Computed values

Formula & System & Theory & Remark & Formation energy with solid elemental Ru as reference [eV] & Change in adsorption energy relative to the clean surface (positive = weaker binding) [eV] \\
\hline
single Ru atom adsorbed on Ru(0001) with 9.8 preadsorbed O atoms per nm² & surface cell area 1.02 nm² & RPBE//rev-vdW-DF2 & the same calculation in rev-vdW-DF2 missed its lab check on clean surfaces; the layer rearranges into a higher form than its reference, and a lower one may exist & 2.02 & 0.79 \\